BEEF-vdW on rev-vdW-DF2 geometries gives an ordered monolayer of the sulfonic acid C12H26O3S (R-SO3H → RSO3* + H*, R = dodecyl, H* on a surface anion) on adsorbate-free monoclinic HfO2(001) surface (remark: this kind of calculation missed its lab check; at one density or more, includes a rearrangement of the surface) a packing density with the lowest energy per molecule (out of 2.53 and 3.79) of 2.53 molecules/nm².

rev-vdW-DF2 predicts that an ordered monolayer of the phosphonic acid C10H6F17O3P (R-PO(OH)2 → RPO3* + H2, R = 1H,1H,2H,2H-perfluorodecyl) on pristine TiN(100) (remark: this kind of calculation missed its lab check) has a packing density with the lowest energy per molecule (out of 2.8, 3.2 and 3.74) of 2.80 molecules/nm².

BEEF-vdW on rev-vdW-DF2 geometries gives an ordered monolayer of the thiol C8H18S (R-SH → RS* + H*, R = octyl, H* on a surface anion) on bare anatase TiO2(101) (remark: this kind of calculation missed its lab check; at one density or more, protons moved, so the layer isn't quite the equation's product) a packing density with the lowest energy per molecule (out of 2.58, 3.45 and 5.17) of 2.58 molecules/nm².

BEEF-vdW on rev-vdW-DF2 geometries predicts that an ordered monolayer of the thiol C6H5F9S (R-SH → RS* + ½ H2, R = 1H,1H,2H,2H-perfluorohexyl) on bare Mo(110) (remark: this kind of calculation missed its lab check) has a packing density with the lowest energy per molecule (out of 2.38, 2.86 and 3.58) of 2.86 molecules/nm².

r²SCAN+rVV10 on rev-vdW-DF2 geometries predicts that an ordered monolayer of the sulfonic acid C12H26O3S (R-SO3H → RSO3* + ½ H2, R = dodecyl) on bare Cu(111) (remark: this kind of calculation missed its lab check) has a packing density with the lowest energy per molecule (out of 3.64, 4.55 and 5.21) of 4.55 molecules/nm².

BEEF-vdW on rev-vdW-DF2 geometries predicts that an ordered monolayer of the carboxylic acid C3H6O2 (R-COOH → RCOO* + H*, R = ethyl, H* on a surface anion) on bare monoclinic ZrO2(-111) (remark: this kind of calculation missed its lab check) has a packing density with the lowest energy per molecule (out of 2.25 and 4.51) of 2.25 molecules/nm².

optB88-vdW on rev-vdW-DF2 geometries predicts that an ordered monolayer of the thiol C12H23F3S (R-SH → RS* + ½ H2, R = 12,12,12-trifluorododecyl) on bare Co(0001) surface (remark: this kind of calculation missed its lab check) has a packing density with the lowest energy per molecule (out of 3.17, 3.81 and 4.76) of 3.17 molecules/nm².

BEEF-vdW on rev-vdW-DF2 geometries predicts that an ordered monolayer of the alkene C8H7F9 (Si-H* + R-CH=CH2 → Si-CH2CH2R*, R = 1H,1H,2H,2H-perfluorohexyl) on 2×1 reconstruction of Si(100) with one H at each end of every dimer (remark: this kind of calculation missed its lab check) has a packing density with the lowest energy per molecule (out of 2.26 and 3.38) of 2.26 molecules/nm².

r²SCAN+rVV10 on rev-vdW-DF2 geometries predicts that an ordered monolayer of the phosphonic acid C11H23O3P (R-PO(OH)2 → RPO3H* + H*, R = undec-10-enyl, H* on a surface anion) on clean α-Al2O3(0001) surface (remark: this kind of calculation missed its lab check; at one density or more, protons moved, so the layer isn't quite the equation's product; at one density or more, includes a rearrangement of the surface) has a packing density with the lowest energy per molecule (out of 2.56, 3.41 and 5.11) of 2.56 molecules/nm².

optB88-vdW on rev-vdW-DF2 geometries gives an ordered monolayer of the thiol C11H24S (R-SH → RS* + ½ H2, R = undecyl) on bare Pt(111) surface (remark: this kind of calculation missed its lab check) a packing density with the lowest energy per molecule (out of 3.75, 4.28 and 5) of 3.75 molecules/nm².

optB88-vdW on rev-vdW-DF2 geometries predicts that an ordered monolayer of the thiol C4H10S (R-SH → RS* + ½ H2, R = butyl) on bare Rh(111) (remark: this kind of calculation missed its lab check) has a packing density with the lowest energy per molecule (out of 4.02, 4.6 and 5.36) of 4.02 molecules/nm².

optB88-vdW on rev-vdW-DF2 geometries gives an ordered monolayer of the amine C12H27N (R-NH2 → RNH2*, R = dodecyl) on bare W(110) surface (remark: this kind of calculation missed its lab check) a packing density with the lowest energy per molecule (out of 3.54, 4.04 and 4.72) of 3.54 molecules/nm².

optB88-vdW on rev-vdW-DF2 geometries predicts that an ordered monolayer of the thiol C11H24S (R-SH → RS* + ½ H2, R = undecyl) on bare Au(111) (remark: this kind of calculation missed its lab check; without the metal adatoms that real thiolates bind; without the herringbone reconstruction) has a packing density with the lowest energy per molecule (out of 3.92, 4.58 and 5.49) of 4.58 molecules/nm².

r²SCAN+rVV10 on rev-vdW-DF2 geometries gives an ordered monolayer of the alcohol C4H10O (R-OH → RO* + ½ H2, R = butyl) on bare Ru(0001) surface (remark: this kind of calculation missed its lab check) a packing density with the lowest energy per molecule (out of 3.97, 4.54 and 5.29) of 3.97 molecules/nm².

BEEF-vdW on rev-vdW-DF2 geometries gives an ordered monolayer of the carboxylic acid C12H22O2 (R-COOH → RCOO* + H*, R = undec-10-enyl, H* on a surface anion) on pristine Cu2O(111) (remark: this kind of calculation missed its lab check; a non-stoichiometric surface may be more stable; at one density or more, not every molecule is bonded to the surface; at one density or more, protons moved, so the layer isn't quite the equation's product; at one density or more, includes a rearrangement of the surface) a packing density with the lowest energy per molecule (out of 3.23 and 4.84) of 3.23 molecules/nm².

BEEF-vdW on rev-vdW-DF2 geometries predicts that an ordered monolayer of the phosphonic acid C4H11O3P (R-PO(OH)2 → RPO3H* + ½ H2, R = butyl) on bare Ta(110) surface (remark: this kind of calculation missed its lab check; at one density or more, a proton has passed between the heads, so the equation gives their average form) has a packing density with the lowest energy per molecule (out of 3.72, 4.35 and 5.21) of 4.35 molecules/nm².

r²SCAN+rVV10 on rev-vdW-DF2 geometries gives an ordered monolayer of the alcohol C8H18O (R-OH → RO* + H*, R = octyl, H* on a surface anion) on bare monoclinic WO3(001) (remark: this kind of calculation missed its lab check; at one density or more, protons moved, so the layer isn't quite the equation's product) a packing density with the lowest energy per molecule (out of 1.84 and 3.69) of 3.69 molecules/nm².

rev-vdW-DF2 predicts that an ordered monolayer of the phosphonic acid C18H39O3P (R-PO(OH)2 → RPO3H* + H*, R = octadecyl, H* on a surface anion) on bare rutile SnO2(110) (remark: this kind of calculation missed its lab check; sensitive to the slab's thickness; at one density or more, not every molecule is bonded to the surface; at one density or more, protons moved, so the layer isn't quite the equation's product; at one density or more, a proton has passed between the heads, so the equation gives their average form) has a packing density with the lowest energy per molecule (out of 2.33, 3.11 and 4.66) of 2.33 molecules/nm².

r²SCAN+rVV10 on rev-vdW-DF2 geometries predicts that an ordered monolayer of the aminosilane C8H21NSi (O-H* + R-SiMe2(NMe2) → O-SiMe2R* + HNMe2, R = butyl) on α-quartz SiO2(0001) with 9.7 geminal silanols per nm² (remark: this kind of calculation missed its lab check) has a packing density with the lowest energy per molecule (out of 1.95, 2.44 and 3.25) of 1.95 molecules/nm².